intermetallic NiAl3 (R-3m, #166) | DFT (PBEsol) | N(E) within ~0.2 eV of EF: 0.318 states/eV per atom | mean carrier speed at the Fermi energy: 6.616 10⁵ m/s